Experimentally, Al (Fm-3m) has a work function of 4.1 eV (metal in Al-SiO2-Si contact). revPBE predicts that the (10-10) surface of hcp aluminum (7.4 Å film) has a WF of 4.15 eV. MACE-MPA-0 (machine-learned potential) predicts that Pd3PtSe8 (R-3) has a heat of formation of -0.27 eV atom⁻¹. PBEsol+D3(BJ) predicts that the (001) surface of NaBH4 (P42/nmc) (8.7 Å film) has a γ_surf of 0.32 J m-2. PBEsol gives O3S5Zr4 (Pm) (remark: doubtful: the cell and its end members may not have kept one structure) a ΔE_mix vs. Pnma ZrO2 and Pnma ZrS2 of 104.9 meV/atom. r2SCAN predicts that a neutral vacant aluminum site (next to 2 As and 2 P) in Al3As2P (Imm2) (30-atom cell) has an average nearest-neighbor outward relaxation at the defect site of -0.009 Å and a largest displacement of a host atom of 0.163 Å. mBJ predicts that a neutral Cd-on-Te antisite in CdZnTe2 (P-4m2) (32-atom cell) has a calculated energy separation between the highest filled and lowest empty states of 0.672 eV. r2SCAN gives the (10-10) surface of hcp iridium (P6_3/mmc) (11.8 Å film) a γ_surf of 2.47 J m-2. PBE gives the (11-20) surface of Al2MgN2 (R-3m) (7.6 Å film) an ionization potential (IP) of 3.95 eV. PBE gives the (11-20) surface of CdSb2Sn (R3m) (9.4 Å film) (remark: doubtful: the gap is so narrow that the bands may be crossed or inverted) a calculated min. direct gap of 0.265 eV. PBE predicts that a neutral vacant aluminum site in ScAlO3 (scandium aluminate) (C2/m) (30-atom cell) has a net spin magnetic moment per cell of 2.999 μB and a highest spin moment of any atom of 0.470 μB. r2SCAN gives CoIn2Na3O6 (C2/m) an atomic volume of 11.4 A^3/atom. PBEsol gives the (10-10) surface of hcp rhenium (P6_3/mmc) (11.9 Å film) a γ_surf of 3.29 J m-2. HSE06@PBE predicts that the (11-20) surface of Cd3Se2Te (P3m1) (6.7 Å film) has a calculated band gap of 2.10 eV. PBEsol gives a neutral germanium-on-silicon antisite defect (site 7 of 13) in GeSi13 (R3m) (42-atom cell, Si-rich) (remark: doubtful: it includes the strain energy of another functional's geometry) an energy of formation of -0.06 eV. r2SCAN gives B substituting for C (site 4 of 6) in MoSiC2 (P3m1) (1 in 24) a DOS near E_F (about ±0.4 eV) of 0.421 states/eV per atom. MACE-MPA-0 (machine-learned potential) predicts that HfO8Ti2Zr (P1) has a ΔE_mix vs. Pc ZrTiO4 and Pc HfTiO4 of 0.713 meV/atom.